Simulation summary

formula  symmetry  case  method  remark  result
lone Al adatom at a step of Pt(100) whose edge runs along a close-packed row  -  -  transition-state theory on r²SCAN+rVV10  this method missed its lab check on barriers; the program warned about an electronic state  hop frequency per pathway for crossing the descending step at 25 °C 7.7e-10 s⁻¹; hop frequency per pathway for crossing the descending step at 100 °C 2e-05 s⁻¹; hop frequency per pathway for crossing the descending step at 250 °C 2.3 s⁻¹; hop frequency per pathway for crossing the descending step at 400 °C 1400 s⁻¹
pristine Rh(111)  -  band of the antisymmetric deformation of CH3 bonded to three Rh (2 modes per cell) at the reacting site after the step InMe3 → InMe2* + Me*, simulation cell of 1.0 nm²  rev-vdW-DF2  such values missed their lab check in r2SCAN+rVV10; the product may have lower forms  intensity-weighted band center in the harmonic approximation 1266 cm-1
reaction Ir(MeCp)(cod)* → Ir(cyclo[CCH2CH2CHCHCH2CH2CH])(MeCp)* + H* on Ir(111) precovered with 5.0 O per nm²  -  1.61 nm² cell, cod: 1,5-cyclooctadiene  harmonic transition-state theory on r²SCAN+rVV10//rev-vdW-DF2  the same calculation in rev-vdW-DF2 missed its lab check on clean surfaces' barriers; an adsorbate's ring lies on the surface, and has nearly left its metal  log10 of the reverse rate constant in s⁻¹ at 300 °C, per site at unit coverages -10.5
ferroelectric LiNbO3  -  interstitial F (F_i)  HSE  this charge state isn't settled  d_min(F–Li), q = +7 1.94 Å; d_min(F–Li), q = +6 1.91 Å; d_min(F–Li), q = -1 1.84 Å; d_min(F–Li), q = -3 1.84 Å
pyridine adsorbed on fluorinated anatase TiO2(001), with 4.7 terminal F per nm²  -  intact molecule, surface coverage 0.78 nm^-2  ωB97M-V//r²SCAN+rVV10  not checked against measurements; the real surface's reconstruction is left out  energy of adsorption, negative when adsorption is favorable -1.44 eV
Ru  P63/mmc, No. 194  randomly distributed substitutional Cu on Ru sites, 3.1 defects per 100 lattice sites  GGA-PBEsol  -  RMS atomic displacement from lattice sites 0.01 Å; peak principal strain w.r.t. the perfect crystal of equal volume, any cell, error up to 2 percentage points 0.1 %
amorphous 2:3:1 indium-gallium-zinc oxide  -  In atom (bonded to 5 O; 3.86 Å from the defect) at an O vacancy holding one H (charge +1; as H on metal; the missing O was bonded to 2 In, 1 Ga and 1 Zn; nearest metals Ga at 2.1 Å, In at 2.2 Å, Zn at 2.3 Å, In at 2.9 Å and Ga at 3.5 Å)  LAK on r²SCAN geometries  such values missed their lab check, which had only other elements; a learned potential made the glass  quadrupole coupling constant C_Q of ¹¹⁵In 168 MHz
freestanding (111)-oriented HfO2 thin film 6 cation layers thick, cut from the ferroelectric orthorhombic Pca2_1 phase  -  polarization along c, 1 OH⁻ adsorbed on the positive surface and 1 H⁺ on the negative surface per 45 Å² cell  r²SCAN+rVV10  not checked against measurements  in-plane surface stress τ in the direction of the 7.11 Å cell vector (positive in tension) 5.60 N/m; surface stress in the in-plane direction orthogonal to the 7.11 Å edge of the surface cell (positive values tensile) 3.07 N/m; surface shear stress magnitude along the 7.11 Å cell vector 0.07 N/m
alpha-quartz SiO2  -  Mg–B defect pair (Mg_Si–B_Si), most stable configuration of each charge state  HSE  not checked against measurements  trap level Et − Ev (-1/-2) 3.46 eV
Ru2Al3  I4/mmm, No. 139  freestanding (001) thin film (t = 2.14 nm), 15 atomic planes, Al termination top and bottom, bulk-truncated d12(Al–Ru) = 1.26 Å, 300 K, I ∥ [010]  RPBE on rescaled r²SCAN geometries  not checked against measurements  width-normalized ballistic conductance at ΔEF = -0.2 eV 15.4 G₀/nm; width-normalized ballistic conductance at ΔEF = -0.1 eV 14.1 G₀/nm; width-normalized ballistic conductance at ΔEF = +0.1 eV 12.5 G₀/nm; width-normalized ballistic conductance at ΔEF = +0.2 eV 11.7 G₀/nm
AlCpI2 adsorbed on Al/Cu-terminated η2-CuAl(001) (axes b < c < a)  -  -  rev-vdW-DF2  an adsorbate's ring lies on the surface, and has nearly left its metal  ZPE change on adsorption -0.05 eV; q_ads (Bader) -1.53 e; ΔΦ_ads at an area of 1.23 nm² per adsorbate 0.07 eV; highest-frequency harmonic mode of the adsorbate 3073 cm-1
CoSi  P213  free-standing 0.76 nm thick (111) film, 12 atomic layers, unlike faces with the top one Co-terminated and cut 0.71 Å above the next Si layer, with 3 N atoms/nm² adsorbed in an ordered layer on the top face  r²SCAN  this method missed its lab check on elements' work functions; magnetic here, unlike the bulk, perhaps spuriously  electron work function W, mean of the top and bottom sides 5.15 eV